First-principles data

- Cl-terminated Si(100)-(2×1), one Cl per dimer atom, etch step (*Si)2(*SiCl)SiCl → the surface without it + SiCl2(g) (SiCl2 leaving, with its neighbour's Cl), periodic surface cell, 1.18 nm² in area: rev-vdW-DF2//r2SCAN+rVV10 (remark: r2SCAN+rVV10 missed its lab check on barriers; for the first to leave a perfect terrace) ΔE‡ 4.43 eV, reverse activation barrier relative to the adsorbed products 0.13 eV
- rhodium aluminide (Pm-3m, no. 221), one H atom captured by the Rh monovacancy, H coordinated by 1 Rh and 4 Al, vacancy formation energy included, H referenced to H2 gas and removed Rh to elemental Rh: RPBE on rescaled r2SCAN geometries (remark: not checked against measurements) solution energy E_sol excluding zero-point energy 2.42 eV, solution energy E_sol with r²SCAN ZPE 2.49 eV
- glassy Na2Si2O5, reaction Si-O + H2O → Si-OH + H-O of one molecule with one Si-O bond, at a representative 1.56 Å Si–O bond, attacked Si coordinated by 4 O, leaving O by 1 Si and 3 Na at 112°, 113° and 144° to the bond: r2SCAN+rVV10 (remark: barely checked against measurements; a learned potential made the glass; other bonds change too; probably about 0.2 eV too low, to judge by coupled cluster on molecules; the search is unsure in glasses with a metal; includes the molecule's move from another atom, where it may react more easily; the attacked bond doesn't fully break) transition-state energy above the molecule's lowest state beside the bond 1.52 eV
- first transition state in the aqueous cleavage of the Si-N bond of SiF2-NH in the ring SiF2NH(SiH2NH)2 (a cluster model of silicon nitride) by water, 3 further explicit waters, in pure water, associative path; at this point: Si-O forms: B3LYP-D4/C-PCM interatomic distance r(Si-N) for the bond to the departing group 1.715 Å, abs(ν_imag) 119 cm^-1, incipient Si–O bond length 2.411 Å, entering group–reaction centre–leaving group angle 81 degrees